| formula | space group | theory | remark | result |
|---|---|---|---|---|
| tetragonal Mn$_{2}$Fe$_{3}$Pt$_{2}$Ni$_{3}$ | P4mm | PBEsol | not the ground state | elastic modulus C$_{13}$ 142.3 GPa; elastic modulus C$_{33}$ 314.8 GPa; elastic modulus C$_{44}$ 134.9 GPa; largest local magnetic moment (spin contribution) 2.731 μ_B; isotropic Poisson ratio (VRH) 0.247; polycrystalline longitudinal sound velocity 5.218 km/s |
| rhombohedral ordered Ga$_{0.8}$Al$_{0.2}$P | R3m | PBEsol | - | elastic modulus C$_{13}$ 41.51 GPa; elastic modulus C$_{33}$ 173.4 GPa; elastic modulus C$_{44}$ 45.72 GPa; isotropic Poisson ratio (VRH) 0.249; Vickers hardness H$_{V}$ from an empirical formula 7.800 GPa; polycrystalline longitudinal sound velocity 6.378 km/s |
| tetragonal europium hydride bromide | P4/nmm | r2SCAN | - | elastic modulus C$_{13}$ 28.42 GPa; elastic modulus C$_{33}$ 39.93 GPa; elastic modulus C$_{44}$ 30.11 GPa; largest local magnetic moment (spin contribution) 6.816 μ_B; isotropic Poisson ratio (VRH) 0.240 |
| tetragonal Ag$_{2}$InBS$_{4}$ | I$\bar{4}$ | PBEsol | - | elastic modulus C$_{13}$ 68.97 GPa; elastic modulus C$_{33}$ 96.69 GPa; elastic modulus C$_{44}$ 20.43 GPa; isotropic Poisson ratio (VRH) 0.384; polycrystalline longitudinal sound velocity 4.605 km/s; shear sound speed (polycrystalline) 1.998 km/s |
| trigonal CuAs$_{2}$Se | P3m1 | LDA | - | elastic modulus C$_{13}$ 42.26 GPa; elastic modulus C$_{33}$ 103.5 GPa; elastic modulus C$_{44}$ 25.18 GPa; isotropic Poisson ratio (VRH) 0.309 |
| Cd5SSe4 | I-4m2 | PBEsol | - | elastic modulus C$_{13}$ 47.76 GPa; elastic modulus C$_{33}$ 65.25 GPa; elastic modulus C$_{44}$ 22.92 GPa; isotropic Poisson ratio (VRH) 0.366; polycrystalline longitudinal sound velocity 3.685 km/s; shear sound speed (polycrystalline) 1.693 km/s |
| Th2NSbO | I-4m2 | PBEsol | - | elastic modulus C$_{13}$ 62.71 GPa; elastic modulus C$_{33}$ 154.7 GPa; elastic modulus C$_{44}$ 28.91 GPa; isotropic Poisson ratio (VRH) 0.297; polycrystalline longitudinal sound velocity 4.141 km/s; shear sound speed (polycrystalline) 2.225 km/s |
| PbBi2S4 | R-3m | rVV10 | - | elastic modulus C$_{13}$ 26.24 GPa; elastic modulus C$_{33}$ 48.27 GPa; elastic modulus C$_{44}$ 25.09 GPa; isotropic Poisson ratio (VRH) 0.258 |
| rhombohedral scandium(III) selenide | R$\bar{3}$m | rVV10 | - | elastic modulus C$_{13}$ 15.34 GPa; elastic modulus C$_{33}$ 50.40 GPa; elastic modulus C$_{44}$ 10.76 GPa; isotropic Poisson ratio (VRH) 0.268 |
| tetragonal ZrWCoSi$_{2}$ | I$\bar{4}$m2 | PBEsol | - | elastic modulus C$_{13}$ 155.6 GPa; elastic modulus C$_{33}$ 300.6 GPa; elastic modulus C$_{44}$ 48.26 GPa; largest local magnetic moment (spin contribution) 0.875 μ_B; isotropic Poisson ratio (VRH) 0.373; polycrystalline longitudinal sound velocity 5.500 km/s |
| rhombohedral SrNiH$_{6}$ | R$\bar{3}$m | PBEsol | - | elastic modulus C$_{13}$ 25.60 GPa; elastic modulus C$_{33}$ 63.66 GPa; elastic modulus C$_{44}$ 24.63 GPa; isotropic Poisson ratio (VRH) 0.240; polycrystalline longitudinal sound velocity 4.619 km/s; shear sound speed (polycrystalline) 2.702 km/s |
| tetragonal Fe$_{6}$Co$_{3}$Pt$_{2}$Ni | P4mm | PBEsol | - | elastic modulus C$_{13}$ 193.5 GPa; elastic modulus C$_{33}$ 284.9 GPa; elastic modulus C$_{44}$ 129.4 GPa; largest local magnetic moment (spin contribution) 2.886 μ_B; isotropic Poisson ratio (VRH) 0.315 |
| trigonal Ir$_{2}$Co$_{3}$Ag | P3m1 | PBEsol | - | elastic modulus C$_{13}$ 123.0 GPa; elastic modulus C$_{33}$ 367.3 GPa; elastic modulus C$_{44}$ 63.29 GPa; largest local magnetic moment (spin contribution) 1.801 μ_B; isotropic Poisson ratio (VRH) 0.316; polycrystalline longitudinal sound velocity 5.037 km/s |
| tetragonal Ga$_{4}$Al$_{3}$P$_{7}$ | I$\bar{4}$m2 | PBEsol | - | elastic modulus C$_{13}$ 62.89 GPa; elastic modulus C$_{33}$ 131.4 GPa; elastic modulus C$_{44}$ 63.12 GPa; isotropic Poisson ratio (VRH) 0.258; Vickers hardness H$_{V}$ from an empirical formula 7.480 GPa |
| tetragonal ordered W$_{0.5}$Mo$_{0.5}$Si | P4mm | PBEsol | - | elastic modulus C$_{13}$ 172.4 GPa; elastic modulus C$_{33}$ 425.7 GPa; elastic modulus C$_{44}$ 209.0 GPa; isotropic Poisson ratio (VRH) 0.228; polycrystalline longitudinal sound velocity 6.775 km/s; shear sound speed (polycrystalline) 4.022 km/s |
| hexagonal Ru$_{7}$Co | P$\bar{6}$m2 | r2SCAN | - | elastic modulus C$_{13}$ 168.8 GPa; elastic modulus C$_{33}$ 610.5 GPa; elastic modulus C$_{44}$ 163.5 GPa; largest local magnetic moment (spin contribution) 1.784 μ_B; isotropic Poisson ratio (VRH) 0.256; polycrystalline longitudinal sound velocity 6.800 km/s |
| tetragonal FeIr$_{5}$In$_{4}$ | P4/mmm | r2SCAN | - | elastic modulus C$_{13}$ 188.5 GPa; elastic modulus C$_{33}$ 240.7 GPa; elastic modulus C$_{44}$ 93.62 GPa; largest local magnetic moment (spin contribution) 3.433 μ_B; isotropic Poisson ratio (VRH) 0.349; polycrystalline longitudinal sound velocity 4.419 km/s |
| tetragonal AlB$_{2}$N$_{2}$P | I$\bar{4}$m2 | optB88-vdW | - | elastic modulus C$_{13}$ 125.5 GPa; elastic modulus C$_{33}$ 391.6 GPa; elastic modulus C$_{44}$ 189.4 GPa; isotropic Poisson ratio (VRH) 0.187; Vickers hardness H$_{V}$ from an empirical formula 24.82 GPa |
| tetragonal magnesium tin nitride | I$\bar{4}$2d | PBEsol | - | elastic modulus C$_{13}$ 111.7 GPa; elastic modulus C$_{33}$ 173.1 GPa; elastic modulus C$_{44}$ 95.88 GPa; isotropic Poisson ratio (VRH) 0.301; polycrystalline longitudinal sound velocity 6.391 km/s; shear sound speed (polycrystalline) 3.411 km/s |
| tetragonal AuCu$_{2}$Zn | I$\bar{4}$m2 | PBEsol | - | elastic modulus C$_{13}$ 141.1 GPa; elastic modulus C$_{33}$ 188.1 GPa; elastic modulus C$_{44}$ 59.09 GPa; isotropic Poisson ratio (VRH) 0.383; polycrystalline longitudinal sound velocity 4.146 km/s; shear sound speed (polycrystalline) 1.803 km/s |
| tetragonal MnFeNi$_{6}$ | P4/mmm | r2SCAN | - | elastic modulus C$_{13}$ 158.1 GPa; elastic modulus C$_{33}$ 284.2 GPa; elastic modulus C$_{44}$ 149.8 GPa; largest local magnetic moment (spin contribution) 3.619 μ_B; isotropic Poisson ratio (VRH) 0.274 |
| Zr5Fe4Rh | P4/mmm | PBEsol | - | elastic modulus C$_{13}$ 131.9 GPa; elastic modulus C$_{33}$ 252.2 GPa; elastic modulus C$_{44}$ 44.48 GPa; largest local magnetic moment (spin contribution) 0.682 μ_B; isotropic Poisson ratio (VRH) 0.357; polycrystalline longitudinal sound velocity 5.396 km/s |
| rhombohedral CaBiO$_{3}$ | R3 | PBEsol | - | elastic modulus C$_{13}$ 64.15 GPa; elastic modulus C$_{33}$ 117.6 GPa; elastic modulus C$_{44}$ 48.44 GPa; isotropic Poisson ratio (VRH) 0.308 |
| Pd4Ni4Pt | I4/mmm | r2SCAN | - | elastic modulus C$_{13}$ 166.7 GPa; elastic modulus C$_{33}$ 239.1 GPa; elastic modulus C$_{44}$ 49.52 GPa; largest local magnetic moment (spin contribution) 0.989 μ_B; alloy formation enthalpy from the I4/mmm parent compounds Pd$_{4}$Ni$_{5}$ and Pd$_{4}$Pt$_{5}$ -9.995 meV atom⁻¹; isotropic Poisson ratio (VRH) 0.393 |